{"formula": "dissociation of TiCl4* into TiCl3* and Cl* on the Si-terminated C54 TiSi2(111) surface precovered with 17.6 Ti atoms/nm²", "case": "slab cell with a surface area of 1.36 nm²", "xc": "RPBE//rev-vdW-DF2", "remark": "the program warned about an electronic state", "apparent activation barrier, referenced to the gas-phase reactant [eV]": -4.04, "transition-state energy relative to that on the clean surface, both referenced to the gas phase [eV]": -4.66}
{"formula": "C2H2* → CHC* + H* on Mo(110) precovered with 10.7 O/nm²", "case": "slab cell with a surface area of 1.12 nm²", "xc": "r²SCAN+rVV10//rev-vdW-DF2", "remark": "the same calculation in rev-vdW-DF2 missed its lab check on clean surfaces' barriers; the layer has a lower arrangement that the search missed; the layer rearranges into a higher form than its reference, and a lower one may exist; any barrier to entering the layer is left out", "apparent activation barrier, referenced to the gas-phase reactant [eV]": -2.17}